Compound	Space group	System	Theory	Remark	Density of states within about 0.2 eV of the Fermi energy [states/eV per atom]
(101̄0)-oriented InRh₂Ba surface	#194	4.0 Å film	PBEsol	doubtful	1.270